Crystal; Space group; System; Functional; Remark; Energy of formation [eV]
tetragonal Cu2Ti3Hf; P4mm; neutral missing copper atom (v_Cu) (13-fold site), 24 atoms per supercell, pure elements as reference; HSE06 hybrid DFT; doubtful: it includes the strain energy of another functional's geometry; 1.46
orthorhombic NbK7As4; Pmn21; neutral missing potassium atom (v_K) (9-fold site), 24 atoms per supercell, pure elements as reference; SevenNet-l3i5+D3(BJ) (machine-learned potential); -; 0.86
tetragonal Ga3AgSr2Ge4; P-4m2; neutral missing gallium atom (v_Ga) (5-fold site), 30 atoms per supercell, pure elements as reference; DFT (PBEsol); doubtful; 0.51
hexagonal Pd6SrSi4; P-6m2; neutral interstitial oxygen (O_i), 33 atoms per supercell, pure elements as reference; BEEF-vdW; doubtful: it includes the strain energy of another functional's geometry; -1.78
Ba2Pd3Ga4Sn; C222; neutral H interstitial, 30-atom cell, from the pure elements; vdW-DF2; doubtful: it includes the strain energy of another functional's geometry; 0.35
tetragonal Cu2BeGeTe4; I-4; neutral interstitial fluorine (F_i), 40 atoms per supercell, pure elements as reference; DFT (PBEsol); doubtful; -2.62
monoclinic NbZr5C6; C2/m; neutral missing carbon atom (v_C) (site 2 of 2), 36 atoms per supercell, pure elements as reference; MS0; doubtful: it includes the strain energy of another functional's geometry; 0.83
trigonal Nb2CSe2; P-3m1; neutral missing niobium atom (v_Nb), 35 atoms per supercell, pure elements as reference; HSE06 hybrid DFT; doubtful: it includes the strain energy of another functional's geometry; 6.12
hexagonal W2N; P63/mmc; neutral interstitial xenon (Xe_i), supercell of 24 atoms, under tungsten-rich conditions; PET-OMat-S (machine-learned potential); -; 18.54
trigonal SnAg7Au3; P3m1; neutral missing silver atom (v_Ag) (next to 8 Ag, 2 Au and 1 Sn), 33 atoms per supercell, pure elements as reference; DFT (PBEsol); -; 0.76
rhombohedral Al4CoIr2La; R-3m; neutral missing aluminum atom (v_Al) (4-fold site), 32 atoms per supercell, pure elements as reference; BEEF-vdW; -; 2.35
rhombohedral VNb4TaN6; R3; neutral vanadium-on-tantalum antisite, 48 atoms per supercell, pure elements as reference; HSE06 hybrid DFT; doubtful: it includes the strain energy of another functional's geometry; 0.56
monoclinic Sn2Ge5C; Pm; neutral native tin interstitial (Sn_i), 32 atoms per supercell, pure elements as reference; vdW-DF2; doubtful: it includes the strain energy of another functional's geometry; 3.52
tetragonal GaPt9Hf2; P4/mmm; neutral missing platinum atom (v_Pt) (site 1 of 4), 24 atoms per supercell, pure elements as reference; PET-OMat-S (machine-learned potential); -; 1.37
PtAu2Zn; I-4m2; neutral Pt-on-Au antisite (site 2 of 2), 32-atom cell, from the pure elements; DFT (PBEsol); -; -0.03
cubic IrTa7; Pm-3; neutral iridium-on-tantalum antisite (Ir_Ta) (12-fold site), supercell of 32 atoms, under iridium-rich conditions; SevenNet-l3i5 (machine-learned potential); -; -1.67